## methylated amorphous SiO2 (a model of SiOCH), with 2.8 Si-CH3 and 1.4 OH per nm², reaction [C3H8Si]H* + RuO4 → [C3H8Si]ORuO2(OH)* at a full inhibitor layer of (dimethylamino)trimethylsilane (bound by SiMe3(NMe2) + H* → SiC3H9* + C2H7N; 0.7 per nm²), 1.45 nm² cell, gas at 10 Pa
transition-state theory on optB88-vdW//r2SCAN+rVV10 results
remark: not checked against measurements; an unconfirmed saddle; one patch of a glass that a learned potential made; the product can fall back, so it assumes a further step that takes 1 s; the slab may have a lower form; with estimated vibrations
log10 of the net rate per site in s⁻¹, ignoring competing reactions (150 °C): -7.8
log10 of the net rate per site in s⁻¹, ignoring competing reactions (250 °C): -7.3
log10 of the net rate per site in s⁻¹, ignoring competing reactions (350 °C): -8.1

## a-InGaZnO$_{4}$, Zn atom (bonded to 4 O at 1.93 to 2.15 Å), defect-free, quenched sample 2
HSE06 on r2SCAN geometries results
remark: such values missed their lab check; a learned potential made the glass; the sign means little, as η is near 1
quadrupole coupling C_Q of ⁶⁷Zn: -24.9 MHz

## cyclopentadienyl adsorbates on molybdenum (111), 1.55 nm² cell
rev-vdW-DF2 results
remark: not checked against measurements; at best metastable in rev-vdW-DF2; a forced packing, past saturation
mean formation energy per adsorbate (5.8 per nm², against CH4(g) and H2(g)): 5.31 eV

## reaction Ru(acac)2(CO)2* → Ru(CH3C(O)CHC(CH2)O)(acac)(CO)2* + H* on Ru(0001) precovered with 1.9 acac per nm², 1.59 nm² cell, acac: acetylacetonate
harmonic transition-state theory on optB88-vdW//rev-vdW-DF2 results
remark: the same calculation in rev-vdW-DF2 missed its lab check on clean surfaces' barriers; may be too fast, as any rise to the separated fragments isn't counted
log10 of the forward rate constant in s⁻¹ (200 °C): 10.6
log10 of the forward rate constant in s⁻¹ (300 °C): 11.0
log10 of the forward rate constant in s⁻¹ (400 °C): 11.2

## alpha-aluminium oxide, Ir$_\text{i}$, net spin 0 μB at charge +1 and 1 μB at charge 0
DD-r2SCAN results
remark: one charge is never the lowest (negative U); such values missed their lab check
relaxation energy (charge +1, from the geometry of charge 0): 2.25 eV
Huang Rhys factor (charge +1, from the geometry of charge 0): 67
effective phonon energy (charge +1, along the +1/0 configuration coordinate): 29 meV
relaxation energy (charge 0, from the geometry of charge +1): 2.23 eV
Huang Rhys factor (charge 0, from the geometry of charge +1): 77
effective phonon energy (charge 0, along the +1/0 configuration coordinate): 25 meV

## cubic Si (elemental silicon) (Fd$\bar{3}$m), in shear on (111) along [1-10], other stresses relaxed
RPBE results
remark: the same calculation in r2SCAN missed its lab check
ideal shear strength (first peak of the true stress): 8.80 GPa

## monoclinic hafnium dioxide, Au$_\text{i}$, net spin 1 μB at charge 0 and 0 μB at charge -1
r2SCAN results
remark: one charge is never the lowest (negative U); such energies were too low in their lab check
vertical emission energy if radiative (electron capture at charge 0): 0.73 eV
vertical photoionization energy (electron release from charge -1): 3.37 eV

## outward diffusion of O at the Si-terminated C54-TiSi2(111) surface, axes a < b < c, the most weakly bound atom of an adsorbed layer of 10.3 O atoms/nm² (7 per cell), with the others left on the surface, from its most stable site 2.15 to 4.3 Å deep to that up to 2.15 Å deep
r2SCAN+rVV10 + harmonic transition-state theory on rescaled rev-vdW-DF2 geometries and vibrations results
remark: not checked against measurements; the clean surface is partly reconstructed; rough, as the saddle is mainly a motion of other atoms
log10 of the rate constant in s⁻¹ (200 °C): 10.1
log10 of the rate constant in s⁻¹ (300 °C): 10.6
log10 of the rate constant in s⁻¹ (400 °C): 11.0